{"formula": "hydroxylated α-cristobalite SiO₂(101) (single silanols, 4.9 OH/nm²)", "case": "Sb atom (in C4H11N2Sb; bonded to 2 N, and to O of the surface) of the adsorbed product of the step O-Sb(NMe2)2* + H → O-Sb(NMe2)(NMeCH2)* + H2 (earlier: Sb(NMe2)3 binds at O-H and loses NMe2 as HNMe2), adsorption density 0.61 nm⁻²", "xc": "PBEsol ΔSCF on r2SCAN+rVV10 geometries", "remark": "not checked against measurements; the product may have lower forms; less sure, as electrons probably drifted into a level that the hole pulls down", "core-level Sb 3d5/2 binding-energy shift (relative to Sb bonded to 3 N in gaseous Sb(NMe2)3) [eV]": 0.94}